Calculated properties

- SrCa₃Pb₁₂ (space group #229), Nᵢ⁰, calculated in a cell of 32 atoms: TPSS (remark: doubtful) density of electronic states g(E) within roughly 0.4 eV on either side of the Fermi level 0.620 states/eV per atom
- TiTaC (space group #74), Sc_Ti, 1 of 8 replaced: PBEsol energy of substitution 0.44 eV
- MoSeTe (space group #187), Se_Mo⁰ (next to 6 Se), calculated in a cell of 24 atoms: HSE06 calculated largest energy gap near the Fermi level 0.487 eV, calculated energy gap between occupied and unoccupied states 0.247 eV, largest on-site spin moment 0.017 μ_B
- Sc₃GaC (space group #221), Sc_Ga⁰, 35-atom cell, μi = μi(pure element): PBE ΔEf 3.78 eV